Computed values

Crystal	Symmetry	Functional	Remark	Energy difference ΔE with respect to the P6222 phase [meV atom⁻¹]
O2Si	I41/amd	DFT (r2SCAN)	doubtful: it includes the strain energy of another functional's geometry	200.1
CO2	P3121	DFT-PBEsol	-	-153.8
TiO2	Fd-3m	GFN1-xTB (tight binding)	-	9.80